* Sr3Tl13 (Im-3m, no. 229), wavelength: 532, thickness: 10: PBEsol, for the best-conducting or the mean polarisation ħω_p of the lowest plasmon (most conductive polarisation or polarisation average) 9.93 eV
* ZnAl (P-6m2, no. 187), wavelength: 633, thickness: 10: PBEsol, for the best-conducting or the mean polarisation ħω_p of the lowest plasmon (most conductive polarisation or polarisation average) 14.77 eV
* PtSn4 (Ccce, no. 68): r2SCAN, for the best-conducting or the mean polarisation (remark: above a zero of ε1 at 1.06 eV that is too damped to count) ħω_p of the lowest plasmon (most conductive polarisation or polarisation average) 14.56 eV
* Zr2InC MAX phase: r2SCAN+rVV10, for the best-conducting or the mean polarisation ħω_p of the lowest plasmon (most conductive polarisation or polarisation average) 15.63 eV
* Li9Cu5Si5 (R3m, no. 160): r2SCAN, for the best-conducting or the mean polarisation (remark: above a zero of ε1 at 2.02 eV that is too damped to count) ħω_p of the lowest plasmon (most conductive polarisation or polarisation average) 15.78 eV
* MgIrCuSn (F-43m, no. 216), wavelength: 740, thickness: 10: r2SCAN+rVV10, for the best-conducting or the mean polarisation ħω_p of the lowest plasmon (most conductive polarisation or polarisation average) 17.86 eV
* YRu2SiC (Cmcm, no. 63), wavelength: 633, thickness: 10: PBEsol, for the best-conducting or the mean polarisation (remark: above a zero of ε1 at 1.33 eV that is too damped to count) ħω_p of the lowest plasmon (most conductive polarisation or polarisation average) 18.28 eV
* ordered Cs0.5K0.5Au (P-6m2, no. 187): r2SCAN+rVV10, for the best-conducting or the mean polarisation ħω_p of the lowest plasmon (most conductive polarisation or polarisation average) 5.97 eV
* CaY2Ga6 (P6/mmm): r2SCAN, for the best-conducting or the mean polarisation (remark: above a zero of ε1 at 1.17 eV that is too damped to count) ħω_p of the lowest plasmon (most conductive polarisation or polarisation average) 13.82 eV
* Nb6PtCu (Pm-3, no. 200): r2SCAN, for the best-conducting or the mean polarisation ħω_p of the lowest plasmon (most conductive polarisation or polarisation average) 16.74 eV
* CaTaN2 (P63/mmc, no. 194), wavelength: 555, thickness: 200: PBEsol, for the best-conducting or the mean polarisation ħω_p of the lowest plasmon (most conductive polarisation or polarisation average) 1.81 eV
* BaPdIn2 (Cmcm): r2SCAN, for the best-conducting or the mean polarisation ħω_p of the lowest plasmon (most conductive polarisation or polarisation average) 10.50 eV
* Ta2Te3 (C2/m, no. 12): r2SCAN, for the best-conducting or the mean polarisation ħω_p of the lowest plasmon (most conductive polarisation or polarisation average) 19.13 eV
* SrPd2Si2 (I4/mmm), wavelength: 800, thickness: 10: PBEsol, for the best-conducting or the mean polarisation (remark: above a zero of ε1 at 2.58 eV that is too damped to count) ħω_p of the lowest plasmon (most conductive polarisation or polarisation average) 13.99 eV
* CaAu2 (Imma, no. 74): r2SCAN, for the best-conducting or the mean polarisation ħω_p of the lowest plasmon (most conductive polarisation or polarisation average) 8.14 eV
* RbPt2B (P4/mmm), wavelength: 633, thickness: 10: PBEsol, for the best-conducting or the mean polarisation ħω_p of the lowest plasmon (most conductive polarisation or polarisation average) 5.78 eV
* Na3SrNiGe (P4/nmm): r2SCAN, for the best-conducting or the mean polarisation ħω_p of the lowest plasmon (most conductive polarisation or polarisation average) 5.56 eV
* Li5MgSn2 (I-42d, no. 122): r2SCAN, for the best-conducting or the mean polarisation ħω_p of the lowest plasmon (most conductive polarisation or polarisation average) 1.47 eV
* dihafnium silicide (Hf2Si) (I4/mcm, no. 140): r2SCAN, for the best-conducting or the mean polarisation ħω_p of the lowest plasmon (most conductive polarisation or polarisation average) 19.05 eV
* LiMg2Pt3Sb3 (P3m1, no. 156): r2SCAN, for the best-conducting or the mean polarisation ħω_p of the lowest plasmon (most conductive polarisation or polarisation average) 2.45 eV
* Na2AgBi (P4/mmm): r2SCAN+rVV10, for the best-conducting or the mean polarisation ħω_p of the lowest plasmon (most conductive polarisation or polarisation average) 4.28 eV
* YBiSe (P4/nmm, no. 129), wavelength: 633, thickness: 10: r2SCAN+rVV10, for the best-conducting or the mean polarisation ħω_p of the lowest plasmon (most conductive polarisation or polarisation average) 16.47 eV
* Li5Sb4 (I4/mmm, no. 139): r2SCAN+rVV10, for the best-conducting or the mean polarisation ħω_p of the lowest plasmon (most conductive polarisation or polarisation average) 15.00 eV
* ScZrPt2 (Fm-3m, no. 225): r2SCAN, for the best-conducting or the mean polarisation ħω_p of the lowest plasmon (most conductive polarisation or polarisation average) 2.60 eV
* Pd2Si (P-62m), wavelength: 633, thickness: 10: r2SCAN, for the best-conducting or the mean polarisation ħω_p of the lowest plasmon (most conductive polarisation or polarisation average) 16.39 eV
* CaAu (Pm-3m): r2SCAN, for the best-conducting or the mean polarisation (remark: above a zero of ε1 at 2.31 eV that is too damped to count) ħω_p of the lowest plasmon (most conductive polarisation or polarisation average) 10.81 eV
* D023 zirconium trialuminide (I4/mmm, no. 139): r2SCAN, for the best-conducting or the mean polarisation ħω_p of the lowest plasmon (most conductive polarisation or polarisation average) 16.40 eV
* Y6NiCu5Si6 (P-62m, no. 189), wavelength: 633, thickness: 10: PBEsol, for the best-conducting or the mean polarisation (remark: above a zero of ε1 at 0.41 eV that is too damped to count) ħω_p of the lowest plasmon (most conductive polarisation or polarisation average) 14.71 eV
* NbSe4 (C2/c): r2SCAN, for the best-conducting or the mean polarisation ħω_p of the lowest plasmon (most conductive polarisation or polarisation average) 1.16 eV
* BaGe3 (P63/mmc, no. 194): r2SCAN+rVV10, for the best-conducting or the mean polarisation ħω_p of the lowest plasmon (most conductive polarisation or polarisation average) 11.73 eV
* CaCdIn6 (Fm-3m, no. 225): r2SCAN, for the best-conducting or the mean polarisation ħω_p of the lowest plasmon (most conductive polarisation or polarisation average) 11.08 eV
* ZrCl3 (P63/mcm), wavelength: 633, thickness: 10: PBE, for the best-conducting or the mean polarisation ħω_p of the lowest plasmon (most conductive polarisation or polarisation average) 2.16 eV